Calculated properties

| Compound | Symmetry | System | Functional | Remark | Result |
|---|---|---|---|---|---|
| protonolysis reaction BBr3(g) + (CH3)3CNH2(g) → BBr2NHC(CH3)3(g) + HBr(g) | - | - | transition-state theory with Eckart tunneling on ωB97M-V//ωB97X-D3(BJ) | this method missed its lab check on rates; overstated, as the saddle lies below the reactants | log₁₀ reaction probability per collision (100 °C, high-pressure limit) -3.5; log₁₀ reaction probability per collision (200 °C, high-pressure limit) -4.1; log₁₀ reaction probability per collision (300 °C, high-pressure limit) -4.5; log₁₀ reaction probability per collision (400 °C, high-pressure limit) -4.7 |
| third transition state in the aqueous cleavage of the Si-P bond of SiH2(OH)-PH2 (a cluster model of phosphorus-doped silicon) by F⁻ with NH4⁺ | - | 3 further explicit waters, etchant at 1 mol/L, its parts already together, associative path; at this point: H transfer | ωB97M-V/SMD//B3LYP-D4 | - | IAO net charge q(Si) of the central atom 1.44 e; IAO atomic charge on the departing P atom -0.51 e |
| pristine (001) facet of m-HfO2 | - | C atom (bonded to 3 H and Ga, and to Hf of the surface) of intact adsorbed GaMe3, surface concentration Γ = 0.95 nm⁻² | PBEsol ΔSCF on r²SCAN+rVV10 geometries | its lab check passed, but had no case like this; the surface is metastable, as it has a lower form | EB(C 1s) (adsorbate-free surface E_vac = 0, calibrated to one experimental line) 289.05 eV |
| Nb4N3 | I4/mmm | Sn migration by the vacancy mechanism, on Nb's site, paired with a vacancy of Nb | PBEsol on r²SCAN geometries | not checked against measurements; activation energies built on it missed their lab check | Em in the (001) plane 3.74 eV; upper bound on the migration barrier for three-dimensional diffusion 4.60 eV; highest saddle-point energy for solute jumps, relative to the most stable solute–vacancy pair 1.40 eV |
| ditungsten carbide | P-31m, no. 162 | W-site Zn (ZnW), Δμi ≤ 0 and vacancy E_f ≥ 0 as the only bounds on the rich limits, no limits from other compounds | RPBE on r²SCAN geometries | not checked against measurements | Zn impurity formation energy in the W-rich limit, referenced to bulk Zn 1.25 eV; Zn impurity formation energy in the C-rich limit, referenced to bulk Zn 1.20 eV |
| GaN(10-10), with one OH on each top Ga and one H on each top N, after replacing 6.1 OH per nm² by Cl | - | 0.99 nm² cell | HSE06//r²SCAN+rVV10 | - | valence band maximum of the slab's upper half relative to vacuum -7.68 eV; lowest unoccupied state in the upper half of the slab, referenced to the vacuum level -4.48 eV |
| titanium diboride | P6/mmm, no. 191 | Mg_i diffusion | DFT (r2SCAN) | - | Bader atomic charge of magnesium in the transition-state configuration 1.48 e; μ(Mg) at the transition state 0 μ_B; transition-state relaxation volume 18.5 Å³; shortest Mg–Ti separation in the transition-state geometry 2.03 angstrom; shortest Mg–B separation in the transition-state geometry 2.05 angstrom |
| zircon-type hafnium silicate | - | O vacancy defect complexed with Hf-site Ti (VO–TiHf), charge -1, spin 1/2, about Cs symmetry, nucleus: O with 1 Si at 1.64 Å, 1 Hf at 2.09 Å and 1 Ti at 2.21 Å, 2.21 Å from the atom with the most spin | hybrid DFT (HSE06) | - | Fermi contact hyperfine coupling a_iso of ¹⁷O 2.77 MHz; ¹⁷O anisotropic hfi parameter (A∥ − a)/2 -0.73 MHz; spin density integrated over the atom's Voronoi cell 0.002 electrons; PAW-sphere p spin population of the atom -0.005 electrons |
| the gas-phase dissociative electron attachment e⁻ + WCl5(OSiMe3) → WCl5⁻ + OSiMe3 | - | - | B2GP-PLYP-D3(BJ)//ωB97X-D3(BJ) | not checked against measurements | Eth (thermochemical, 0 K) 0.65 eV |
| α-alumina | - | O-site F complexed with O-site F (FO–FO), charge -1, spin 1/2, about C1 symmetry, nucleus: F with 2 Al at 1.89 to 1.93 Å and 1 F at 2.06 Å, part of the defect, 1.89 Å from the atom with the most spin | hybrid DFT (HSE06) | this charge is never the stable one | spin density integrated over the atom's Voronoi cell 0.050 electrons; spin-up minus spin-down s occupation in the atom's PAW sphere 0.001 electrons; PAW-sphere p spin population of the atom 0.020 electrons |
| short-circuited TiN(111)/Hf0.5Zr0.5O2(001)/TiN(111) capacitor with a polar Pca2_1 film and Ti-terminated electrodes | - | 8 cation planes thick, ordered alloy, rock-salt TiN strained to fit the film, abrupt single-domain model, polarization counted from cubic fluorite, with Nb in place of all the outermost cations and 1/2 O added for each outermost cation at its top interface, polarized away from the top interface, planes counted from the interface that the polarization points away from | r²SCAN+rVV10 | not checked against measurements; the film became distorted at an interface | layer-resolved out-of-plane cation–anion polar shift (cation layer 1) 0.16 angstrom; layer-resolved out-of-plane cation–anion polar shift (cation layer 2) 0.22 angstrom; layer-resolved out-of-plane cation–anion polar shift (cation layer 3) 0.23 angstrom; layer-resolved out-of-plane cation–anion polar shift (cation layer 4) 0.23 angstrom; layer-resolved out-of-plane cation–anion polar shift (cation layer 5) 0.23 angstrom; layer-resolved out-of-plane cation–anion polar shift (cation layer 6) 0.23 angstrom |
| Al8SbAs7 | F-43m, no. 216 | Al-site P (PAl), site 16e of an ordered alloy, neighbours 3×As and 1×Sb, ⟨d⟩ = 2.49 Å, all Δμ = 0 (elemental references) | rev-vdW-DF2 with HSE06 band edges | not checked against measurements | ΔHf (EF = E_VBM + Eg/2) 2.23 eV; most stable charge state with the Fermi level at midgap 1 e |